First-principles data

formula; system; theory; remark; elastic constant C44 [GPa]; elastic constant C55 [GPa]; elastic constant C66 [GPa]
polar orthorhombic (Pca21) ZrO2 with Sc on 6.25% of the cation sites and compensating vacancies on 1.56% of the O sites; film orientation (111), biaxial strain +1%, alloy model: one Zr30Sc2O63 SQS, domain state: single, tensor axes: 1 = long axis, 3 = P direction from the fluorite reference; DFT-LDA; not checked against measurements; 76; 77; 111
polar orthorhombic (Pca21) HfO2 with Y on 12.5% of the cation sites and compensating vacancies on 3.12% of the O sites; film orientation (111), biaxial strain +2%, alloy model: one Hf28Y4O62 SQS, domain state: single, tensor axes: 1 = long axis, 3 = P direction from the fluorite reference; DFT (PBEsol); not checked against measurements; 56; 48; 74